First-principles data

r2SCAN molecular dynamics predicts that the recoil ejection of Cl from the surface of HCl-modified monoclinic HfO$_{2}$($\bar{1}$11) (0.8 HCl/nm², starting from the bare surface) (kick along the outward normal to the Cl atom, which has 3 Cl-Hf bonds to the surface and is outermost, 1.31 nm² cell at 0 K) (remark: not checked against measurements; it probably comes clear as an ion, and the cost of making it neutral is counted) has a threshold recoil energy of 6.06 eV and a ratio of the threshold recoil energy to the frozen-atom removal energy of 1.10.

r2SCAN molecular dynamics predicts that the recoil ejection of WO from the surface of (110) surface of tungsten, initially bare, with 3.5 oxygen atoms added per square nanometer (kick along the outward normal to the group WO as a whole with ligands that it shared with its neighbours, which has 10 W-W and 2 O-W bonds to the surface and whose W lies 1.15 Å below the highest atom, 0.85 nm² cell at 0 K) (remark: this method missed its lab check on differences between elements' cohesive energies; the threshold for a recoil of one of its atoms alone could be quite different) has a threshold recoil energy (at which the W leaves as W) of 11.5 eV.

r2SCAN molecular dynamics predicts that the recoil ejection of F from the surface of initially bare Al(111), then modified (added F: 14.5 per nm²) (kick along the outward normal to the F atom, which has 1 F-Al bond to the surface and is outermost, 0.83 nm² cell at 0 K) (remark: this method missed its lab check on differences between elements' cohesive energies; may be off, as the trajectory didn't conserve energy well) has a threshold recoil energy of 8.52 eV and a ratio of the threshold recoil energy to the frozen-atom removal energy of 1.21.

r2SCAN molecular dynamics predicts that the recoil ejection of O from the surface of bare amorphous InGaZnO4 (kick along the outward normal to the O atom, which has 2 O-Ga bonds to the surface and lies 0.38 Å below the highest atom, 1.16 nm² cell at 0 K) (remark: not checked against measurements; a learned potential made the glass) has a threshold recoil energy of 7.05 eV and a ratio of the threshold recoil energy to the frozen-atom removal energy of 1.13.